Calculated properties

1. amorphous SiO2 with 4.1 F per nm², etch step (*O)SiF3 + HF(g) + H2O(g) → *OH + H2O(g) + SiF4(g) (HF breaking the last Si-O back bond, with H2O as the proton's relay; once the site has reacted with 2 HF), at the Si that starts bonded to F at 1.56, F at 1.57, F at 1.57 and O at 1.60 Å, whose 1.60 Å bond breaks, 1.45 nm² cell: HSE06-D3(BJ)//r2SCAN+rVV10 with a CCSD(T) cluster correction (remark: not checked against measurements; one patch of a glass that a learned potential made; one site of one small amorphous model; the surface is metastable, as it has a lower form) co-adsorption energy of both molecules before reaction (negative if bound) -0.99 eV, reaction energy (from the separated reactants to the separated products) 0.03 eV, reaction energy (from the separated reactants to the adsorbed products, before desorption) -0.79 eV, desorption energy of both gaseous products 0.82 eV
2. hydroxylated α-Al2O3(0001) with 15.3 bridging OH per nm², reaction O-H* + YCp3 → O-Y(C5H5)2* + CpH (first ligand exchange), computational cell spanning 1.37 nm^2: r2SCAN+rVV10 (remark: not checked against measurements; a ligand has slipped in that state) adsorption energy before reaction (negative if bound) -1.02 eV